Calculated properties

At the rev-vdW-DF2 level, CH3CH(CH3)NCH2/Ni(111) shows a shortest interfacial C–Ni bond, adsorbate C to surface Ni of 1.94 angstrom, a shortest interfacial N–Ni bond, adsorbate N to surface Ni of 1.92 angstrom, a largest C-N bond length inside the adsorbate of 1.49 angstrom and a length of the C–C bond in the adsorbed state of 1.53 angstrom.